According to r2SCAN+U, Mn$_{4}$CrF$_{10}$ (R$\bar{3}$m, #166) has an E$_{f}$ of -2.84 eV atom⁻¹. At the r2SCAN level, half-Heusler TmPtSb shows an E$_{f}$ of -1.38 eV atom⁻¹. At the r2SCAN level, Ca3BN3 (P63/m) shows an E$_{f}$ of -1.19 eV atom⁻¹. According to r2SCAN, PtCuAg (P3m1, #156) has an E$_{f}$ of -0.05 eV atom⁻¹. At the r2SCAN level, Zr$_{6}$SbN (R$\bar{3}$, #148) shows an E$_{f}$ of -0.71 eV atom⁻¹. According to r2SCAN, neodymium carbodiimide (Nd$_{2}$(CN$_{2}$)$_{3}$) (C2/m, #12) has an E$_{f}$ of -0.89 eV atom⁻¹. According to r2SCAN+rVV10, C$_{10}$H$_{7}$BrN$_{2}$O$_{2}$ (P$\bar{1}$, #2) has an E$_{f}$ of -0.10 eV atom⁻¹. According to r2SCAN+rVV10, Cs$_{3}$AcSb$_{2}$O$_{6}$ (P$\bar{3}$m1, #164) has an E$_{f}$ of -2.18 eV atom⁻¹. According to r2SCAN+rVV10, RbAcTe$_{4}$ (P4/nbm, #125) has an E$_{f}$ of -1.20 eV atom⁻¹. According to r2SCAN, Sc$_{4}$GaSnN (Cmcm, #63) has an E$_{f}$ of -1.10 eV atom⁻¹. According to r2SCAN, Ti$_{2}$RhPt (C2/m, #12) has an E$_{f}$ of -0.89 eV atom⁻¹. According to r2SCAN+rVV10, C$_{12}$H$_{16}$CoN$_{2}$O$_{6}$ (C2/c, #15) has an E$_{f}$ of -0.42 eV atom⁻¹. At the r2SCAN level, Ba$_{2}$SrAl$_{2}$Ge$_{2}$ (Immm, #71) shows an E$_{f}$ of -0.59 eV atom⁻¹. According to r2SCAN+rVV10, C4H11Br2N (Pnma) has an E$_{f}$ of -0.20 eV atom⁻¹. According to r2SCAN+rVV10, BaGdAgSe2S (Cmcm) has an E$_{f}$ of -1.85 eV atom⁻¹. According to r2SCAN, holmium sesquisulfide (Ho$_{2}$S$_{3}$) (Pnma, #62) has an E$_{f}$ of -2.40 eV atom⁻¹. At the r2SCAN level, ZrTiSi$_{2}$ (P2$_{1}$/m, #11) shows an E$_{f}$ of -0.85 eV atom⁻¹. According to r2SCAN, Y4RhSn (C2/c) has an E$_{f}$ of -0.63 eV atom⁻¹. According to r2SCAN, Hf$_{4}$InSn (Cmmm, #65) has an E$_{f}$ of -0.23 eV atom⁻¹. According to r2SCAN, Ga4GeS4 (Pa-3) has an E$_{f}$ of -0.68 eV atom⁻¹. According to r2SCAN, Fe$_{13}$Pt$_{3}$ (Amm2, #38) has an E$_{f}$ of -0.14 eV atom⁻¹. According to r2SCAN+U, Mg$_{6}$CoVO$_{8}$ (P4/mmm, #123) has an E$_{f}$ of -2.70 eV atom⁻¹. According to r2SCAN, Ir$_{3}$Sn$_{2}$Ge$_{2}$ (C2/m, #12) has an E$_{f}$ of -0.22 eV atom⁻¹. At the r2SCAN level, FeZnSb2 (P-3m1) shows an E$_{f}$ of 0.08 eV atom⁻¹.